Computed values

## TbAl2C2 (space group P-3m1)
DFT (r2SCAN) results
heat of formation: -0.4 eV atom⁻¹

## CaO2 (calcium dioxide) (space group C2/c, monoclinic)
DFT (r2SCAN) results
heat of formation: -2.2 eV atom⁻¹
measured: CaO2 (I4/mmm): formation enthalpy = -654.82 kJ/mol (298 K)

## Al3O3N (space group P63/m, hexagonal)
hybrid DFT (HSE06) results
heat of formation: -2.6 eV atom⁻¹

## AuKS (space group Pnma, orthorhombic)
r²SCAN+rVV10 results
heat of formation: -0.8 eV atom⁻¹